Crystal & Case & Theory & Remark & Result \\
\hline
OH-terminated amorphous InGaZnO₄ (6.9 OH nm⁻²) & band of the twist of CH2 bonded to C and N (mixed with the rock of CH3 bonded to C; the lower in wavenumber of 2 such; one mode per cell) at the reacting site before the step O-H* + O-SiH2(NEt2)* → (O)2SiH2* + HNEt2 (earlier: SiH2(NEt2)2 binds at O-H and loses NEt2 as HNEt2), cell area 1.2 nm² & rev-vdW-DF2 & not checked against measurements; one small patch, and a learned potential made the glass & integrated IR absorption intensity per cell, polarised along the surface normal 3.2 km/mol \\
α-cristobalite SiO2(101) with 4.9 single silanols per nm² & band of the Si-O stretch of OH bonded to Hf and Si (one mode per cell) at the reacting site before the step O-HfCl3* + H2Se → O-HfCl2(SeH)* + HCl (earlier: HfCl4 binds at O-H and loses Cl as HCl), 1.6 nm² cell & DFT-PBEsol & not checked against measurements; less sure, as it couples to atoms that were held; rough, from few k-points & IIR per cell (in-plane, x + y) 280 km/mol \\
H-passivated Si(100)-2×1 surface made up of H–Si–Si–H dimers & band of the C-O stretch of O bonded to C and Ir (mixed with the C-C stretch of CH bonded to two C; the higher in wavenumber of 2 such; 2 modes per cell) at the reacting site after the step Si-H* + Ir(acac)3 → Si-Ir(acac)2* + Hacac, cell area 1.2 nm² & r2SCAN+rVV10 & not checked against measurements; the product may have lower forms & integrated IR absorption intensity per cell, polarised along the surface normal 33 km/mol \\
β-Si3N4(0001) with 6.0 NH2 and 6.0 NH per nm² & band of the rock of NH2 bonded to Si (the higher in wavenumber of 2 such; 3 modes per cell) at the reacting site after the step N-H* + HfI4 → N-HfI3* + HI, 1.5 nm² cell & r2SCAN+rVV10 & not checked against measurements; the product may have lower forms & integrated IR absorption intensity per cell, polarised along the surface normal 7.4 km/mol \\